Formula, Space group, System, Functional, Remark, Result
splitting of surface-bound SiH₄ into surface-bound SiH₃ and one hydrogen adatom on the Si termination of C54-TiSi₂(111) precovered with CH₃CH(CH₃)O at an areal density of 4.4 nm⁻², -, surface cell area 1.36 nm², rev-vdW-DF2, "this method missed its lab check on clean surfaces' barriers; the surface itself rearranges; the layer rearranges into a lower form than its reference; an adsorbed state may be short-lived; it may split as it lands; the layer has a lower arrangement that the search missed; counts from the reactant's rearranged layer; the top may be too high, as its layer is in a higher form than the reactant's; the search may have missed a lower arrangement of the layer", activation energy from the adsorbed reactant 0.69 eV
amorphous HfO2 with 6.7 OH per nm², -, "reaction O-[C5H13O2Si]* + MoO2Cl2 → O-MoOCl2(O[C5H13O2Si])* at a full inhibitor layer of trimethoxy(propyl)silane (bound by Si(nPr)(OMe)3 + H* → SiC5H13O2* + CH4O; 2.5 per nm²), 1.19 nm² cell", optB88-vdW//r²SCAN+rVV10, not checked against measurements; an unconfirmed saddle; one patch of a glass that a learned potential made, TS energy relative to separated reactants 0.66 eV; activation barrier relative to the adsorbed state 1.18 eV
monoclinic indium gallium zinc oxide (InGaZnO₄), P2/m, "Hf atom occupying an In lattice site, ordered cation arrangement, most stable geometry at each charge q", r²SCAN, not checked against measurements, "lowest principal value of the force dipole tensor at defect charge q = +1, Fermi level at the top of the valence band (positive when it dilates the crystal) -2.7 eV; intermediate principal value of the force dipole tensor (elastic dipole, positive for dilation of the crystal) in the +1 charge state, EF at the valence band top -0.1 eV; highest principal component of the elastic dipole tensor, P_max (charge state +1, Fermi level at the valence band maximum, positive for expansion of the host) 3.1 eV"
the gas-phase reaction PH2(hmds) → PH + SiMe3(NHSiMe3), -, hmds: bis(trimethylsilyl)amido, r²SCAN-D4//PBE0-D3(BJ), not checked against measurements; the products need a change of spin, single-step enthalpy barrier at 298 K 212.8 kJ mol⁻¹
the gas-phase dissociative ionization e⁻ + V(O)H → VO + H⁺ + 2 e⁻, -, -, B2GP-PLYP-D3(BJ)//ωB97X-D3(BJ), not checked against measurements, reaction threshold energy from thermochemistry at 0 K 15.97 eV
*CH₃C(CH₂)C(CH₃)CH₂O → *CH₃C(CH₂)C(CH₃)CHO + *H over Ru(101̄5), -, -, RPBE//rev-vdW-DF2, not checked against measurements, reaction energy at infinite separation of the adsorbed species -0.69 eV
porous organosilicate glass (SiCOH) with two methyl groups to three Si (modelled as Si27C18O45H54), -, "one Kr atom, at one cell's lowest site, centred 3.15 Å from the nearest atom of the undisturbed glass, closest contact Kr to H 3.21 Å", r²SCAN on r²SCAN+rVV10 geometries, not checked against measurements; the glass is a bond-switching model, energy of solution from the gas phase (negative if energetically favourable) -0.08 eV
TS for the gas-phase reaction of SiCl₃(CH₂CH₂CH₃) with Si(O)(OSiH₃)₃ to give SiCl₃(CH₂CHCH₃) and Si(OH)(OSiH₃)₃, -, "doublet path; second reactant: a molecular model of a non-bridging oxygen, which is an Si-O radical; surface modeled: silica", ωB97X-D3(BJ), -, imag. freq. (abs. value) 176 cm^-1; Hirshfeld charge of the first reactant fragment 0.16 e; net spin population (α − β) on the first reactant moiety 0.23
gas-phase reaction Si(CH2SiMe3)F3 → SiF3 + CH2SiMe3, -, -, a collision-limit estimate on ωB97M-V//PBE0-D3(BJ), not checked against measurements, common logarithm of an upper bound on the high-pressure-limit rate constant in s⁻¹ at 200 °C -28.5; common logarithm of an upper bound on the high-pressure-limit rate constant in s⁻¹ at 300 °C -20.0; common logarithm of an upper bound on the high-pressure-limit rate constant in s⁻¹ at 400 °C -14.0
P substituting for Ni at the Σ3 (111)[11̄0] symmetric tilt grain boundary in CsCl-type NiAl, -, 7.04 solute atoms/nm², r²SCAN + Landauer transport, this method missed its lab check on pure metals' clean boundaries; the solute changed the boundary's structure; may not be converged, RA_doped − RA_clean 0.336 fΩ m²; specific resistance 1.04 fΩ m²; 1 − T̄ (T̄ = mean electron transmission probability) 52.7 %; area-normalized Landauer conductance 0.5093 ×10¹⁵ S/m²
tetragonal ZrSiO₄, I4₁/amd, Bi atom occupying a Zr lattice site, HSE06, a charge may not be stable; this method missed its lab check on levels, ZPL energy for electron capture by the 0 charge state 4.53 eV; structural relaxation energy after a defect of charge 0 captures an electron 0.93 eV; average phonon energy ⟨ħω⟩ for electron trapping at a defect of charge 0 89 meV; Huang–Rhys factor (lower bound) for electron capture in the 0 charge state 10.4; classical barrier for nonradiative electron capture in the 0 charge state 3.49 eV; emission peak energy for radiative electron capture in charge state 0 3.60 eV
gas-phase dissociative ionization e⁻ + TiCpCl3 → TiCpCl2⁺ + Cl + 2 e⁻, -, -, ωB97M-V//ωB97X-D3(BJ), not checked against measurements, reaction threshold energy from thermochemistry at 0 K 11.29 eV
B-doped Pbcn HfO₂ (6.25 cat.% B) with compensating O vacancies on 1.56% of O sites, -, "no applied stress, one SQS realization with cell contents Hf₃₀B₂O₆₃", HSE06 on r²SCAN+rVV10 geometries, not checked against measurements, ΔE vs. Pca2_1 48.8 meV per formula unit
monoclinic Al-Mo compound Al₈Mo₃, C2/m, "(111)-oriented single crystal, current in the (111) plane at 90° to [11̄0], completely diffuse boundary scattering at the surfaces", r²SCAN + a Boltzmann size-effect model, "not checked against measurements; its bulk resistivity comes from a calculation that missed its lab check; it has a gap in HSE06, so may be no metal", "film resistivity ρ at t = 5 nm, T = 295 K 583 μΩ·cm; film resistivity ρ at t = 10 nm, T = 295 K 423 μΩ·cm; film resistivity ρ at t = 20 nm, T = 295 K 328 μΩ·cm"
a free-standing (100) film of 8 cation layers cut from tetragonal (P42/nmc) ZrO2, -, "indexed on a 3.6 × 3.6 × 5.2 Å cell, with 1 × (3 O replaced by 2 N) on each face per 37 Å² cell", r²SCAN+rVV10, not checked against measurements; it may have no barrier to the lower form; only metastable, "effective co-ordination number of cation layer 1, counting inwards from each face and averaging the two 4.8; effective co-ordination number of cation layer 2, counting inwards from each face and averaging the two 5.7; effective co-ordination number of cation layer 3, counting inwards from each face and averaging the two 6.9; effective co-ordination number of cation layer 4, counting inwards from each face and averaging the two 6.7"
"one Y atom on suspended single-layer 1T-TiS₂ with a closest-spaced pair of V_S, one per face", -, -, r²SCAN+rVV10, not checked against measurements; the empty opening is metastable; assumes that the spin changes freely, "ΔE‡ for passage through the sheet, relative to the landing site 1.00 eV; ΔE‡ for passage through the sheet from the most stable site 1.04 eV"